- Ni4LiSb in C2/m: DFT (PBEsol) heat of formation -0.2 eV/atom
- LiVF₆ in C2/m, #12, [001] axis strained uniaxially by -1.2%: DFT (r2SCAN) longest center-to-vertex distance in the V coordination polyhedron 1.780 angstrom, mean transverse normal strain 0.097 %
- ordered LiIn₀.₅Al₀.₅SeS in C2, #5: EV93 hole eff. mass (directional harmonic avg.) 0.720 mₑ
- MgCd4ZnSe6 in P3m1: PET-MAD-S 1.6 (machine-learned potential) (remark: without LO-TO splitting) highest optical phonon frequency at Γ 312 cm⁻¹
- KN3 in P4/mmm: SevenNet-l3i5+D3(BJ) (machine-learned potential) C44 1.51 GPa, Poisson's ratio (Hill) 0.385
- Co2PtNi in I4/mmm, -2% biaxial strain in the (100) plane: PBEsol+DMFT largest local d moment surviving at long times in the paramagnet 1.259 μ_B, largest instantaneous d-electron local moment 1.779 μ_B, quasiparticle mass renormalization 2.938
- CoNi₃Cu₂ in P3m1, #156: MACE-MPA-0 (machine-learned potential) (remark: without LO-TO splitting) highest optical phonon frequency at Γ 272 cm⁻¹
- BaZrN₂ in P4/nmm, #129, 12 GPa: BLYP softest optical mode frequency at q = 0 (negative if unstable) 87.55 cm⁻¹
- ZrTiW in Imma, #74: DFT (PBEsol) computed VBM–CBM gap 0.0 eV
- ordered In₀.₅Al₀.₅O in P6₃/mmc, #194: MS0 atomic volume 12 Å^3/atom
- alpha-VIr: DFT (LDA) (remark: without LO-TO splitting) highest optical phonon frequency at Γ 342 cm⁻¹
- Y₂ScPt₆Pd₃ in C2/m, #12, biaxially strained by +1.5% in the (010) plane: DFT (PBEsol) softest optical mode frequency at q = 0 (negative if unstable) 68.76 cm⁻¹
- CsCdTlCl₆ in P312, #149, biaxially strained by -0.75% in the (0001) plane: DFT (r2SCAN) relative change in the (0001) interplanar spacing 0.987 %
- CaZrO3 in Cmcm: G0W0+BSE binding energy of the first direct exciton 0.456 eV, refractive index at λ = 589 nm from the Bethe–Salpeter equation 2.121; vs observed: CaZrO3 (orthorhombic perovskite, Pnma): refractive index = 2.05 (at 589 nm, least principal value)
- Mn₂Fe₂N in P4/mmm, #123: DFT (LDA) (remark: doubtful: it includes the strain energy of another functional's geometry) alloy formation enthalpy from the Pm-3m parent compounds Mn₄N and Fe₄N -48.83 meV per atom
- HfIrCu₄ in F-43m, #216: hybrid DFT (HSE06) (remark: doubtful: it includes the strain energy of another functional's geometry) heat of formation -0.3 eV/atom
- ordered Cd₀.₅Zn₀.₅Te in Pmc2₁, #26, shear strain of +1.5% between the [100] and [001] directions: DFT (r2SCAN) average nearest-neighbor distance 2.695 angstrom, shortest Zn–neighbor distance in the first coordination shell 2.646 angstrom, longest center-to-vertex distance in the Zn coordination polyhedron 2.676 angstrom
- Ti₄Cr₄C₃N in I4mm, #107: rSCAN (remark: doubtful: it includes the strain energy of another functional's geometry) heat of formation -0.7 eV/atom
- Föppl-structure LiO, biaxially strained by +1.6% in the (10-10) plane: PET-MAD-S 1.6 (machine-learned potential) average κ_L at room temperature 5.267 W/(m·K), phonon thermal conductivity perpendicular to the c-axis at room temperature 5.569 W/(m·K), c-axis phonon thermal conductivity κ_ph at room temperature 4.661 W/(m·K), average κ_L at room temperature (isotopically pure) 5.317 W/(m·K)
- ordered Sn₀.₄Si₀.₄Ge₀.₂ in R3m, #160: PBEsol+SOC computed VBM–CBM gap 0.0 eV
- VTaC in P2₁/m, #11: DFT (r2SCAN) calculated density 10.86 g cm⁻³, average nearest-neighbor distance 2.087 angstrom, length of lattice vector a 4.775 angstrom, lattice parameter b 3.011 angstrom, lattice constant c 5.188 angstrom, lattice angle β of the conventional cell 91.08 deg
- Rb₂HfCl₆ in P-3m1, #164: DFT (PBEsol) C33 20.47 GPa, C44 1.46 GPa, Poisson's ratio (Hill) 0.336
- LiMgRhH₆ in F-43m, #216: DFT (PBEsol) heat of formation -0.4 eV/atom
- KInO₂ in P6₃/mmc, #194, biaxially strained by +1% in the (11-20) plane: DSH computed direct gap E_g,dir 5.164 eV
- MgPb₂Sn₂Te₅ in Imm2, #44: DFT (PBEsol) Voigt–Reuss–Hill shear modulus 26.35 GPa, VRH Young's modulus 66.40 GPa, Poisson's ratio (Hill) 0.260, speed of sound (longitudinal, polycrystalline) 3.404 km/s, polycrystalline transverse sound velocity 1.938 km/s
- MgTaSb in P4/nmm, #129: DFT (LDA) atomic volume 20 Å^3/atom
- CaAuBi in P6₃mc, #186, in the unit cell of CaAuSb: SevenNet-l3i5 (machine-learned potential) (remark: without LO-TO splitting) highest optical phonon frequency at Γ 155 cm⁻¹
- KLiPdCl₆ in P312, #149: PET-OMat-S (machine-learned potential) Voigt–Reuss–Hill shear modulus 6.62 GPa, VRH Young's modulus 17.16 GPa, C11 26.75 GPa, C12 10.31 GPa, C13 8.80 GPa, C33 18.85 GPa
- β-SbO₂ in C2/c, #15: DFT (r2SCAN) average distance from Sb to its 4 nearest neighbors 2.045 angstrom
- InGaZnO₄ in R3m, #160: DFT (PBEsol) atomic volume 12 Å^3/atom
- LaPtNi in Imma: r2SCAN+SOC computed VBM–CBM gap 0.0 eV
- Zn2CdHgS3Se in Pm: RS-DDH computed direct gap E_g,dir 1.632 eV